When monoclinic FeCoPtPdNi8 (Pm) is calculated with revPBE (remark: doubtful: it includes the strain energy of another functional's geometry), the Fe2PtPdNi8–Co2PtPdNi8 mixing energy (Pm endmembers as reference) is -0.195 meV atom⁻¹.